1. TmCoO3 (Pnma): r²SCAN+U formation energy -2.67 eV/atom
2. Ta$_2$MnAl$_3$ (R-3m, no. 166): DFT (r2SCAN) formation energy -0.36 eV/atom
3. Rb2AsS3 (P21/c): DFT (r2SCAN) formation energy -0.90 eV/atom
4. Mg$_2$Al$_2$SiO$_5$(OH)$_4$ (P2$_1$, no. 4): r²SCAN+rVV10 formation energy -2.55 eV/atom
5. KIrF$_6$ (R-3, no. 148): DFT (r2SCAN) formation energy -2.14 eV/atom
6. Fe2CoAl4 (I4/mmm): DFT (r2SCAN) formation energy -0.21 eV/atom
7. Ca$_2$Cu$_6$As$_5$ (I4/mmm, no. 139): DFT (r2SCAN) formation energy -0.43 eV/atom
8. RhSbAs (P2$_1$/c, no. 14): r²SCAN+rVV10 formation energy -0.57 eV/atom
9. Pr$_3$Rh$_2$Ge$_3$ (Cmcm, no. 63), no spin: DFT (r2SCAN) formation energy -0.92 eV/atom
10. CaLaFeWO$_6$ (P1, no. 1): r²SCAN+U formation energy -2.76 eV/atom
11. FeSi$_2$ (Cmce, no. 64): HSEsol formation energy -0.18 eV/atom; vs lab value: formation enthalpy = -18.6 kcal/mol (298 K)
12. Li$_2$HgCl$_4$ (I-42m, no. 121): r²SCAN+rVV10 formation energy -1.52 eV/atom
13. B$_4$COCl$_6$ (R3m, no. 160): rev-vdW-DF2 formation energy -0.77 eV/atom
14. V$_2$Mo$_2$O$_{11}$ (R-3m, no. 166): r²SCAN+U formation energy -1.98 eV/atom
15. V$_5$Ge$_3$ (I4/mcm, no. 140): DFT (r2SCAN) formation energy -0.43 eV/atom; vs lab value: formation enthalpy = -331.8 kJ/mol (tetragonal, 298 K)
16. Ce2Ru2Pb (Cmmm): DFT (r2SCAN) formation energy -0.49 eV/atom
17. Mg$_5$In$_3$ (Fmmm, no. 69): DFT (r2SCAN) formation energy -0.12 eV/atom
18. Sr$_3$SiO (Pnma, no. 62): DFT (r2SCAN) formation energy -1.49 eV/atom
19. Y5Ni2As (I4/mcm): DFT (r2SCAN) formation energy -0.59 eV/atom
20. SrMn4O8 (P21/c): hybrid DFT (HSE06) formation energy -2.02 eV/atom
21. NaRhPb2 (Cmcm): revTPSS formation energy -0.04 eV/atom
22. Y2TeSe2 (Immm): r²SCAN+rVV10 formation energy -2.01 eV/atom
23. double perovskite Ba$_2$YSbO$_6$: DFT (r2SCAN) formation energy -2.95 eV/atom
24. Ho$_5$Al$_2$Bi$_2$ (Cmce, no. 64): r²SCAN+rVV10 formation energy -0.74 eV/atom